## Al2BAs3 (space group I-4m2), neutral B vacancy, 30-atom cell, from the pure elements
DFT-HSE06 results
remark: doubtful: it includes the strain energy of another functional's geometry
formation enthalpy: 1.77 eV

## Hf<sub>2</sub>Zr<sub>2</sub>Al<sub>3</sub> (space group P6/mmm, No. 191), niobium at the zirconium position, 1 out of 12
HISS results
density of states N(E) averaged over approximately E<sub>F</sub> ± 0.4 eV: 0.376 states/eV per atom

## K<sub>2</sub>PdS<sub>2</sub> (space group Immm, No. 71), copper at the palladium position, 1 out of 7
DFT-r2SCAN results
net spin magnetic moment per cell: 1 μ_B
maximum site-projected spin moment: 0.385 μ_B

## CdBr<sub>2</sub>, thallium at the cadmium position in a sheet, 1 out of 12
PBEsol+D3(BJ) results
CBM depth below vacuum: 5.70 eV

## PtInF<sub>6</sub> (space group C2/m, No. 12), tin at the indium position, 1 out of 4
rVV10 results
density of states N(E) averaged over approximately E<sub>F</sub> ± 0.4 eV: 0.268 states/eV per atom

## MoRu<sub>2</sub>Ni (space group Imm2, No. 44), (100) face, d<sub>slab</sub> = 6.8 Å
DFT-r2SCAN results
surface energy: 2.89 J/m2

## PbO<sub>2</sub> (space group C2/m, No. 12), (100) face, d<sub>slab</sub> = 7.8 Å
DFT (LDA) results
CBM depth below vacuum: 7.27 eV

## TiTaNb<sub>6</sub> (space group Amm2, No. 38), neutral interstitial hydrogen, 32-atom supercell, referenced to the pure elements
DFT-HSE06 results
remark: doubtful: it includes the strain energy of another functional's geometry
formation enthalpy: -0.66 eV

## Y<sub>3</sub>RhPd<sub>2</sub>InSn<sub>2</sub> (space group Amm2, No. 38)
DFT-HSE06 results
remark: doubtful: it includes the strain energy of another functional's geometry
E<sub>form</sub>: -1.08 eV atom⁻¹

## TaNbW4Mo2 (space group P-4m2), neutral Ta vacancy, 32-atom cell
DFT-r2SCAN results
density of states N(E) averaged over approximately E<sub>F</sub> ± 0.4 eV: 0.559 states/eV per atom

## Hf<sub>6</sub>CuZn<sub>5</sub> (space group C2/m, No. 12)
DFT (LDA) results
density of states N(E) averaged over approximately E<sub>F</sub> ± 0.4 eV: 0.726 states/eV per atom

## Mo<sub>2</sub>Sn<sub>3</sub>Te<sub>10</sub> (space group C2/m, No. 12)
DFT-PBEsol results
average distance d<sub>avg</sub> from Mo to the 6 nearest atoms: 2.716 angstrom

## PdSn (space group Pnma), (110) surface, 9.9 Å film
rev-vdW-DF2 results
remark: doubtful: it includes the strain energy of another functional's geometry
surface energy: 1.28 J/m2

## Y2IrNiAl(100) surface (space group #44), d_slab = 4.1 Å
PBEsol+DMFT results
largest paramagnetic-state d-shell local moment at long times: 0.020 μ_B
largest instantaneous d-shell magnetic moment: 0.988 μ_B
quasiparticle mass enhancement: 1.024

## SrCa<sub>5</sub>O<sub>6</sub> (space group C2/m, No. 12)
SevenNet-l3i5+D3(BJ) (machine-learned potential) results
average volume per atom: 14.3 Å^3/atom

## scheelite-type CaWO<sub>4</sub>, manganese at the tungsten position, dopant: Mn, 25%
DFT-HSE06 results
calculated maximum bandgap in the neighbourhood of the Fermi energy: 2.257 eV
calculated ε(lowest unoccupied) − ε(highest occupied): 2.257 eV
net spin magnetic moment per cell: 1 μ_B
maximum site-projected spin moment: 0.877 μ_B

## Ti<sub>4</sub>Ru<sub>5</sub>Ge (space group P4/mmm, No. 123), (101) face, d<sub>slab</sub> = 6.0 Å
DFT-PBEsol results
calculated energy band gap: 0.00 eV

## Sr<sub>2</sub>As (space group I4/mmm, No. 139), neutral strontium vacancy (9-fold site), 30-atom host supercell
DFT-PBEsol results
remark: doubtful: the moment doesn't fit the electron count, so bands are partly filled on this k-mesh
net spin magnetic moment per cell: 0.518 μ_B
maximum site-projected spin moment: 0.017 μ_B

## Mg<sub>2</sub>PdNi (space group P4/mmm, No. 123), aluminum at the magnesium position, 1 out of 16
DFT-r2SCAN results
lattice constant a: 4.214 angstrom
cell length c: 3.292 angstrom
mean distance between the dopant and its 12 nearest neighbours: 2.723 angstrom
atomic volume change ΔΩ/Ω<sub>0</sub>: -0.865 %

## Pd<sub>3</sub>ZnIn<sub>2</sub> (space group P4/mmm, No. 123), (101) face, d<sub>slab</sub> = 9.0 Å
DFT-PBEsol results
density of states N(E) averaged over approximately E<sub>F</sub> ± 0.2 eV: 0.427 states/eV per atom

## Mo<sub>2</sub>RhNi (space group Pmmm, No. 47), (110) face, d<sub>slab</sub> = 6.6 Å
DFT-PBEsol results
density of states N(E) averaged over approximately E<sub>F</sub> ± 0.2 eV: 1.162 states/eV per atom

## Ca<sub>5</sub>Ag<sub>2</sub>Al (space group Fmmm, No. 69)
rev-vdW-DF2 results
density of states N(E) averaged over approximately E<sub>F</sub> ± 0.4 eV: 0.671 states/eV per atom

## MoAl3Cu2 (space group Imm2)
HISS results
remark: doubtful: the cell and its end members may not have kept one structure
excess enthalpy over a mechanical mixture of R32 MoAl<sub>5</sub> and R32 MoCu<sub>5</sub>: -198.8 meV atom⁻¹

## Rb2KCoH6 (space group Fm-3m)
DFT-HSE06 results
lattice constant a: 8.398 angstrom
density: 3.084 g/cm^3
mean nearest-neighbour distance: 1.966 angstrom
shortest interatomic contact: 1.571 angstrom

## SrCoNiP<sub>2</sub> (space group I-4m2, No. 119)
DFT-r2SCAN results
density of states N(E) averaged over approximately E<sub>F</sub> ± 0.4 eV: 0.527 states/eV per atom
spin polarization near the Fermi level: -1.37 %
maximum site-projected spin moment: 1.105 μ_B

## InAl<sub>2</sub>As<sub>3</sub> (space group Cc, No. 9), titanium at the aluminum position (site 1 of 2), 1 out of 12
DFT-r2SCAN results
net spin magnetic moment per cell: 1 μ_B
maximum site-projected spin moment: 0.851 μ_B

## AuCu<sub>2</sub>InSn<sub>4</sub> (space group P-3m1, No. 164), (11-20) face, d<sub>slab</sub> = 10.8 Å
DFT-HSE06 results
WF: 4.34 eV

## AcCuTeO<sub>6</sub> (space group P312, No. 149), (11-20) face, d<sub>slab</sub> = 5.2 Å
DFT-HSE06 results
CBM depth below vacuum: 5.11 eV

## ordered Cd<sub>0.25</sub>Zn<sub>0.75</sub>S<sub>0.75</sub>Se<sub>0.25</sub> (space group P3m1, No. 156), neutral interstitial oxygen, 32-atom supercell, referenced to the pure elements
DFT-r2SCAN results
formation enthalpy: -0.09 eV

## CaCoF<sub>5</sub> (space group C2/c, No. 15), bismuth at the calcium position, 1 out of 4
TM results
remark: not the ground state
calculated maximum bandgap in the neighbourhood of the Fermi energy: 0.683 eV
calculated ε(lowest unoccupied) − ε(highest occupied): 0.000 eV

## AuAg<sub>2</sub>GeSe<sub>4</sub> (space group I-4, No. 82), neutral silver-on-germanium antisite defect, 32-atom supercell, referenced to the pure elements
DFT-r2SCAN results
formation enthalpy: 1.76 eV

## InAlTe<sub>3</sub> (space group P2<sub>1</sub>/c, No. 14), (010) face, d<sub>slab</sub> = 8.1 Å
DFT-PBEsol results
calculated direct band gap: 1.176 eV